{"compound": "YAl2GaO6", "space_group": "R3", "method": "SevenNet-l3i5 (machine-learned potential)", "bulk modulus K [GPa]": 172}
{"compound": "indium gallium aluminum nitride (In2GaAl4N7)", "space_group": "Imm2, #44", "method": "PET-OMAD-S (machine-learned potential)", "bulk modulus K [GPa]": 172}
{"compound": "intermetallic Fe2Co2PtNi7", "space_group": "Pmm2, #25", "method": "PET-OMat-S (machine-learned potential)", "bulk modulus K [GPa]": 191}
{"compound": "K4ZnSbAs", "space_group": "R3m, #160", "method": "PET-OMAD-S (machine-learned potential)", "bulk modulus K [GPa]": 14}
{"compound": "intermetallic TiWAl6", "space_group": "P4/mmm, #123", "method": "EAM (force field)", "remark": "doubtful: it relaxed to a cell whose proportions differ from the given one's by over 8%", "bulk modulus K [GPa]": 83}
{"compound": "Mg3Se2S", "space_group": "Imm2, #44", "method": "PET-OMAD-S (machine-learned potential)", "bulk modulus K [GPa]": 49}
{"compound": "PbTe2O5", "space_group": "P21/c, #14", "method": "MACE-MPA-0 (machine-learned potential)", "bulk modulus K [GPa]": 16}
{"compound": "CsCl-type NiAl", "method": "PBEsol", "bulk modulus K [GPa]": 173, "experiment": "bulk modulus 166 GPa"}
{"compound": "Al8P7As", "space_group": "Cm, #8", "method": "MACE-MPA-0+D3(BJ) (machine-learned potential)", "bulk modulus K [GPa]": 102}
{"compound": "titanium molybdenum nitride (TiMoN2)", "space_group": "R-3m, #166", "method": "PET-OMAD-S (machine-learned potential)", "bulk modulus K [GPa]": 296}
{"compound": "B4SbAs2P", "space_group": "P-42m", "method": "PET-OMat-S (machine-learned potential)", "bulk modulus K [GPa]": 122}
{"compound": "SbZn3", "space_group": "Pm-3m, #221", "system": "in the TiZn3 lattice", "method": "PET-OMAD-S (machine-learned potential)", "bulk modulus K [GPa]": 195}
{"compound": "iridium nitride (Ir2N)", "space_group": "Fm-3m, #225", "method": "MACE-MPA-0 (machine-learned potential)", "remark": "doubtful: the cell is unstable against strain in DFT", "bulk modulus K [GPa]": 345}
{"compound": "Ga6Al2P7As", "space_group": "P3m1, #156", "method": "GFN1-xTB (tight binding)", "bulk modulus K [GPa]": 68}
{"compound": "GeSSe", "space_group": "P3m1, #156", "method": "PBE+D3(BJ)", "bulk modulus K [GPa]": 40}
{"compound": "manganese cobalt nickel germanide (Mn3Co2NiGe6)", "space_group": "Cmmm, #65", "method": "PET-OMat-S (machine-learned potential)", "bulk modulus K [GPa]": 146}
{"compound": "intermetallic ZrV", "space_group": "Cmmm, #65", "method": "r2SCAN", "remark": "doubtful", "bulk modulus K [GPa]": 93}
{"compound": "wurtzite SnC", "space_group": "P63mc, #186", "method": "PBEsol", "bulk modulus K [GPa]": 137}
{"compound": "aluminum gallium nitride (Al2GaN3)", "space_group": "P3m1, #156", "method": "PBEsol", "bulk modulus K [GPa]": 197}
{"compound": "scandium gallium silicide (Sc3GaSi)", "space_group": "Pm-3m, #221", "method": "rev-vdW-DF2", "bulk modulus K [GPa]": 60}
{"compound": "Cd5HgSTe5", "space_group": "Cm, #8", "method": "Stillinger-Weber (force field)", "bulk modulus K [GPa]": 45}
{"compound": "intermetallic Pd4AuCuSn2", "space_group": "Amm2, #38", "method": "PET-OMat-S (machine-learned potential)", "bulk modulus K [GPa]": 133}
{"compound": "face-centered cubic Pd", "method": "PBEsol", "bulk modulus K [GPa]": 205, "experiment": "bulk modulus 190.9 GPa (fcc)"}
{"compound": "Sn2C5Si", "space_group": "R3m, #160", "method": "PET-OMAD-S (machine-learned potential)", "bulk modulus K [GPa]": 149}
{"compound": "Cs3NbO8", "space_group": "I-42m", "method": "SevenNet-l3i5 (machine-learned potential)", "bulk modulus K [GPa]": 21}
{"compound": "Heusler LiIrGa2", "method": "r2SCAN", "bulk modulus K [GPa]": 142}
{"compound": "Ba2TiRuO6", "space_group": "C2/m", "method": "MACE-MPA-0 (machine-learned potential)", "bulk modulus K [GPa]": 138}
{"compound": "L12 LaTl3", "space_group": "Pm-3m, #221", "method": "PBEsol", "bulk modulus K [GPa]": 54}
{"compound": "intermetallic NbCo2Ni", "space_group": "Pmm2, #25", "method": "PET-OMat-S (machine-learned potential)", "bulk modulus K [GPa]": 179}
{"compound": "lead scandium tantalum oxide (Pb2ScTaO6)", "space_group": "Amm2, #38", "method": "r2SCAN", "bulk modulus K [GPa]": 117}
{"compound": "indium aluminum oxide (InAlO3)", "space_group": "Pm-3m, #221", "method": "PBE", "bulk modulus K [GPa]": 180}
{"compound": "B6N5P", "space_group": "Cm, #8", "method": "SevenNet-l3i5 (machine-learned potential)", "bulk modulus K [GPa]": 308}